Simulation summary

orthorhombic CdO8S2Zn (space group Amm2); SevenNet-l3i5 (machine-learned potential); ΔE_f: -1.33 eV/atom
orthorhombic Co3GaPr3 (space group Cmcm); DFT (PBE); cell volume per atom: 20.9 Å^3/atom
orthorhombic Al2HfO6Pb (space group Imm2); DFT (PBEsol); calculated minimum direct energy gap: 3.272 eV
rhombohedral BiFeLa2O6 (space group R-3), +1.6% [1-100] uniaxial strain; r2SCAN meta-GGA; magnetic moment per atom: 0.50 Bohr magnetons per atom